TiSiS [P4/nmm], (001) surface, slab: large / the study of adsorption in BEEF-vdW (on RPBE's structures) / spread of the adsorption energy of CO over BEEF-vdW's ensemble 0.15 eV
(0001)-oriented ZrTa2Si2C2 surface [R-3m], slab: large / the study of adsorption in BEEF-vdW (on RPBE's structures) / spread of the adsorption energy of CO over BEEF-vdW's ensemble 0.26 eV
(-121)-oriented Nb8O9N7 surface [P1] / the study of adsorption in BEEF-vdW (on RPBE's structures) / spread of the adsorption energy of CO over BEEF-vdW's ensemble 0.11 eV
(011)-oriented Pt4GaAlGe2 surface [Pm], slab: large / the study of adsorption in BEEF-vdW (on RPBE's structures) / spread of the adsorption energy of CO over BEEF-vdW's ensemble 0.13 eV
(010)-oriented MnP-type PtSi surface, slab: large / the study of adsorption in BEEF-vdW (on RPBE's structures) / spread of the adsorption energy of CO over BEEF-vdW's ensemble 0.14 eV
(001)-oriented Hf3Os2Ag2 surface [I4/mmm], slab: large / the study of adsorption in BEEF-vdW (on RPBE's structures) / spread of the adsorption energy of CO over BEEF-vdW's ensemble 0.15 eV